Simulation summary

With optB86b-vdW, we obtain for a 3-layer stack of α-In2Se3 (fourfold side down) in AbBcA CbBaC AbBcA stacking (sites lettered from the bottom, anions in capitals) (remark: not checked against measurements; rough, as the gap is nearly or fully closed) a valence band maximum relative to the vacuum above of -6.442 eV and a conduction band minimum relative to the vacuum above of -6.520 eV.